DFT results

## NbVO₅ (P4/nmm), (100)-oriented surface, 16.9-Å-thick slab
HSEsol results
E_vac − E_VBM: 8.48 eV

## K₂CdSnS₄ (I4̄), (100)-oriented surface, 14.5-Å-thick slab
HISS results
computed smallest direct gap: 3.352 eV

## BaRhSbF (P4/nmm)
PET-MAD-S 1.6 (machine-learned potential) results
mean atomic volume: 22.9 Å³/atom

## TiPt₃Se₈ (P3̄m1), neutral platinum vacancy (site 2 of 2), 36-atom simulation cell, with respect to the elemental phases
rVV10 results
defect formation enthalpy ΔHf: 3.00 eV

## Ag₃Cd₂HgP₃S₁₂ (C2)
HSE06 hybrid DFT results
ΔHf: -0.37 eV/atom

## β-FeB, (001)-oriented surface, 4.0-Å-thick slab
DFT-LDA results
DOS near EF (about ±0.2 eV): 0.469 states/eV per atom
degree of spin polarisation around EF: -36.12 %
highest spin magnetic moment among all atomic sites: 2.375 Bohr magnetons

## TaNbP₂ (Pc), silicon dopant on a phosphorus site (next to 1 Nb and 5 Ta), 1/16 substitution
mBEEF results
remark: doubtful: it includes the strain energy of another functional's geometry
energy of substitution: 1.71 eV

## ZrIrGa2 (Cmcm), (001) surface, 12.8 Å film
r2SCAN+rVV10 results
remark: doubtful
DOS near EF (about ±0.2 eV): 0.269 states/eV per atom

## Mo₇Cr (R3̄m), neutral molybdenum vacancy (site 1 of 3), supercell of 32 atoms, under chromium-rich conditions
mBEEF results
remark: doubtful: it includes the strain energy of another functional's geometry
defect formation enthalpy ΔHf: 3.24 eV

## Ir2MnTe6 (C2/m)
r2SCAN meta-GGA results
ΔHf: -0.33 eV/atom

## HfTi₃C₂N₂ (P4mm), (110)-oriented surface, 8.7-Å-thick slab
SevenNet-l3i5 (machine-learned potential) results
specific surface energy: 1.48 J m-2

## In₅P₂AsSb₂ (Cm), neutral indium vacancy (next to 2 As and 2 P), 30-atom simulation cell, with respect to the elemental phases
PET-OMAD-S (machine-learned potential) results
defect formation enthalpy ΔHf: 3.39 eV